Computed values

AlN, boron-hafnium pair (B<sub>Al</sub>–Hf<sub>Al</sub>), charge 0, spin 1/2, about C1 symmetry, nucleus: B with 4 N at 1.58 to 1.71 Å, part of the defect, 3.16 Å from the atom with the most spin
functional: PBEsol on HSE06 geometries
¹¹B isotropic HFCC: 57.7 MHz
b(¹¹B) (A∥ = a + 2b): 2.44 MHz
boron-11 quadrupole coupling constant (QCC): -0.52 MHz
net unpaired spin inside the atomic Voronoi polyhedron: 0.029 electrons

OH-terminated amorphous Al<sub>2</sub>O<sub>3</sub> (7.2 OH nm⁻²), C atom (bonded to 3 H and Si; one of 3 alike) of intact adsorbed SiMe3(OEt), coverage 0.90 × 10¹⁴ cm⁻²
functional: PBEsol ΔSCF on r2SCAN+rVV10 geometries
remark: not checked against measurements; one small patch, and a learned potential made the glass; the surface is metastable, as it has a lower form
core-level C 1s binding-energy shift (relative to C bonded to 3 H and Si in gaseous SiMe3(OEt)): -0.03 eV

H diffusion along the Σ3 (112)[1-10] symmetric tilt grain boundary in bcc Nb
functional: DFT-PBEsol
remark: the same calculation in r2SCAN missed its lab check
energy of substitutional H above the most favourable H configuration there: 2.25 eV
energy of the H interstitial relative to the lowest-energy H configuration there: 0.00 eV

NH<sub>2</sub>NH on Rh(211) in the presence of preadsorbed EtCp (1.7 ligands/nm²), periodic surface cell of 1.78 square nanometres
functional: RPBE//rev-vdW-DF2
remark: the same calculation in rev-vdW-DF2 missed its lab check on clean surfaces; the clean surface was searched harder than the layer; the clean surface's cell may differ in width
shift in adsorption energy vs. the clean surface (positive if weaker): 0.11 eV

W2C (P-31m), Cr migration by the vacancy mechanism, on W's site, paired with a vacancy of W
functional: RPBE on r2SCAN geometries
remark: the same calculation in r2SCAN missed its lab check
activation energy of diffusion at a fixed vacancy concentration: 2.38 eV

beryllium-doped AlAs (F-43m) with a dopant concentration of 3.4×10²⁰ atoms/cm³ (1.56% of the aluminum replaced), neutral dopants in a periodic supercell, undoped r2SCAN lattice parameters, without SOC
functional: LAK on r2SCAN geometries
remark: not checked against measurements
band velocity at the Fermi surface normalized to the undoped band's (corrected for the dopant array's band folding): 0.98
spectral weight of the unfolded band at the Fermi surface: 95 %
Be character of the band at the Fermi surface: 0.9 %
Fermi-surface band character from the original atom on the dopant site, before substitution: 0.3 %

Si (Fd-3m), substitutional Hf on the Si site at a perfect screw dislocation, Burgers vector 1/2⟨110⟩, line along ⟨110⟩, core structure: glide set, reconstructed with a double period, one defect per 15.4 Å of line
functional: DFT (r2SCAN)
d<sub>min</sub>(Hf–X) in bulk, X = any neighboring atom, charge state 0: 2.58 Å
q_Löwdin(Hf), bulk, defect charge 0: 0.87 e
relaxation volume in the bulk, charge state 0: 14.7 Å^3

Zr replacing Si near the interface of (100)-oriented orthorhombic Hf<sub>0.5</sub>Zr<sub>0.5</sub>O<sub>2</sub> on amorphous SiO<sub>2</sub>, layer: amorphous SiO<sub>2</sub>, distance from interface 1: 1.5 Å, bonded atoms: 4 O
functional: HISS
remark: one site in one model; shallow levels aren't counted
preferred charge state with E<sub>F</sub> at the top of the valence band of orthorhombic Hf<sub>0.5</sub>Zr<sub>0.5</sub>O<sub>2</sub>: 0.00 e
equilibrium defect charge state for E<sub>F</sub> at the orthorhombic Hf<sub>0.5</sub>Zr<sub>0.5</sub>O<sub>2</sub> CBM: -1 e

transition state for the gas-phase protolysis reaction Sn(CH<sub>3</sub>)Cl<sub>3</sub> + HCl → SnCl<sub>4</sub> + CH<sub>4</sub>, on the singlet potential energy surface
functional: ωB97X-D3(BJ)
r_Sn–C (breaking bond): 2.28 Å
Sn–C Mayer BO (bond being broken): 0.69
r_H–Cl (breaking bond): 1.61 Å
H–Cl Mayer BO (bond being broken): 0.43
forming Sn–Cl bond length: 2.63 Å
Mayer bond order of the forming Sn-Cl bond: 0.54

amorphous Al2O3 between TiN(001) electrodes, O atom (bonded to 3 Al at 1.73 to 1.82 Å; 2.6 Å from the defect's centre; 3.7 Å into the amorphous Al2O3 from the electrode's outer plane) at N on O's site (2.1 Å into the amorphous Al2O3 from the electrode's outer plane) in a stack
functional: LAK ΔSCF on r2SCAN geometries
remark: atoms' shifts narrowly missed their lab check; one small model of the interface; the stack has a lower, rebuilt form; the oxide's binding energies are probably too high
O 1s BE (vs. E<sub>F</sub>, calibrated to one measured line): 532.46 eV

a-InGaZnO (In:Ga:Zn = 5:1:6), In atom (bonded to 5 O; 3.81 Å from the defect) at interstitial H (charge +1; as a hydroxyl; nearest metals Zn at 2.5 Å, Zn at 2.5 Å, Zn at 2.5 Å, Zn at 2.6 Å and Zn at 2.8 Å)
functional: HSE06 on r2SCAN geometries
remark: such values missed their lab check, which had only other elements; a learned potential made the glass; includes a lasting rearrangement of the glass
¹¹⁵In nuclear quadrupole coupling constant (C_Q): 196 MHz

VN (P-6m2), bismuth diffusion by exchange with a vacancy, occupying the N lattice site, associated with a missing N atom
functional: optB86b-vdW on r2SCAN geometries
remark: not checked against measurements; a structure wasn't relaxed in its final electronic state
impurity–vacancy binding energy (positive if attractive): 0.92 eV